GaNa₂I₃ (space group C2/m, monoclinic), tellurium substitutional on iodine (site 1 of 2), 1/15 substitution
functional: DFT-LDA
calculated largest spacing between adjacent energy levels near the Fermi level: 1.964 eV
calculated energy gap between occupied and unoccupied states: 0.090 eV

Mg₈PSe₇ (space group Imma, orthorhombic), intermediate defect pair
functional: PBEsol+SOC
calculated largest spacing between adjacent energy levels near the Fermi level: 1.701 eV
calculated energy gap between occupied and unoccupied states: 0.317 eV

GaAl2As2Sb (space group Imm2), In substituting for Ga, 1 in 9
functional: HSE06 hybrid DFT
calculated largest spacing between adjacent energy levels near the Fermi level: 1.723 eV
calculated energy gap between occupied and unoccupied states: 1.723 eV

BiAgSrSe₃ (space group P2₁/m, monoclinic), antimony substitutional on bismuth, 1/4 substitution
functional: evGW@r2SCAN
calculated largest spacing between adjacent energy levels near the Fermi level: 1.637 eV
calculated energy gap between occupied and unoccupied states: 1.637 eV

MgCa₂S₃ (space group P3̄m1, trigonal)
functional: HSE12s
calculated largest spacing between adjacent energy levels near the Fermi level: 3.646 eV
calculated energy gap between occupied and unoccupied states: 3.646 eV

MnB₂TiO₆ (space group R3̄, rhombohedral), neutral antisite titanium on the manganese sublattice, cell size N_atoms = 40
functional: r2SCAN+rVV10
calculated largest spacing between adjacent energy levels near the Fermi level: 0.938 eV

ZrGeO4 (space group C2/c)
functional: SCAN
calculated largest spacing between adjacent energy levels near the Fermi level: 4.530 eV
calculated energy gap between occupied and unoccupied states: 4.530 eV

MgSnZn2O4 (space group Cm), neutral Zn vacancy (site 1 of 2), 32-atom cell
functional: HSE06 hybrid DFT
calculated largest spacing between adjacent energy levels near the Fermi level: 1.271 eV
calculated energy gap between occupied and unoccupied states: 1.271 eV

chalcopyrite copper aluminium disulphide, selenium substitutional on copper, 1/8 substitution
functional: r2SCAN meta-GGA
calculated largest spacing between adjacent energy levels near the Fermi level: 2.046 eV
calculated energy gap between occupied and unoccupied states: 0.000 eV
measured: undoped CuAlS2 (chalcopyrite, I-42d): band gap = 3.5 eV

wurtz-stannite CdCu₂SiS₄
functional: revPBE0
calculated largest spacing between adjacent energy levels near the Fermi level: 3.106 eV
calculated energy gap between occupied and unoccupied states: 3.106 eV
measured: band gap = 2.45 eV (orthorhombic)

Ba₂GeP₂ (space group P2₁/c, monoclinic)
functional: DFT (PBEsol)
calculated largest spacing between adjacent energy levels near the Fermi level: 0.517 eV
calculated energy gap between occupied and unoccupied states: 0.517 eV

ZrAgCsF₆ (space group P312, trigonal)
functional: DD-r2SCANH
calculated largest spacing between adjacent energy levels near the Fermi level: 9.030 eV
calculated energy gap between occupied and unoccupied states: 9.030 eV